Simulation summary

Compound & Symmetry & System & Theory & Remark & E$_{surf}$ [J m-2] \\
\hline
(001)-oriented Si$_2$C surface & Fd$\bar{3}$m, cubic & 6.1-Å-thick slab & GGA-PBE & doubtful: it includes the strain energy of another functional's geometry & 0.66 \\